{"formula": "As1 In4 P3", "sg": "#25", "case": "neutral In vacancy (next to 1 As and 3 P), cell size N_atoms = 32", "xc": "HSE06 hybrid DFT", "calculated maximum bandgap in the neighbourhood of the Fermi energy [eV]": 0.938, "calculated HOMO-LUMO gap [eV]": 0.000}
{"formula": "In3Te2", "case": "(11-20) film, about 9 Å thick, with Ga for the outermost In", "xc": "DFT-LDA", "work function Φ [eV]": 4.50}
{"formula": "Y3NiCu2Al3", "sg": "P-62m", "xc": "DFT (PBEsol)", "remark": "without LO-TO splitting", "highest Γ-point phonon frequency [1/cm]": 303}
{"formula": "In2AlGa3Te5Se", "sg": "Cm", "xc": "DFT-LDA", "mh* (harmonic average over directions) [m_0]": 0.338}
{"formula": "CoNiCu5", "sg": "C2/c", "xc": "HISS", "remark": "doubtful: it includes the strain energy of another functional's geometry", "formation energy referenced to the Immm phases of Co2Cu5 and Ni2Cu5 [meV per atom]": -74.84}
{"formula": "Ga1 In1 Na2 Se4(100) surface", "sg": "#82", "case": "13.4 Å thick", "xc": "HSEsol", "calculated bandgap energy [eV]": 2.22}
{"formula": "Hf2 S1 Se3", "sg": "#31", "case": "ultrathin sheet, 2L", "xc": "rVV10", "cleavage energy Ecl [J/m²]": 0.37}
{"formula": "Ba1 Ge1 P2", "sg": "#122", "xc": "DFT-LDA", "remark": "doubtful: it includes the strain energy of another functional's geometry", "ΔHf [eV atom⁻¹]": -0.59}